Simulation summary

Mn1 Na1 Si1 in P4/nmm, No. 129 | r²SCAN | enthalpy of formation -0.09 eV atom⁻¹